hydrogenated amorphous silicon carbon nitride (SiCN:H) with 39 at.% H (model composition Si36N22C28H54), reaction Si-C + NH3 → Si-NH2 + H-C of one molecule with one Si-C bond, scission of a representative 1.85 Å bond, with 1 N and 3 C around the attacked silicon and 1 H and 3 Si around the leaving carbon, whose other bonds lie 104°, 111° and 116° from it by PBE0-D3(BJ) on r2SCAN+rVV10 geometries (remark: the glass is a bond-switching model) → computed Γ-point band gap of the cell before the molecule is introduced 5.49 eV, computed zone-centre energy gap of the cell before the neighbouring molecule reacts 5.43 eV, computed band gap Eg at Γ for the transition structure 4.51 eV, computed HOMO–LUMO gap of the product cell at Γ 5.33 eV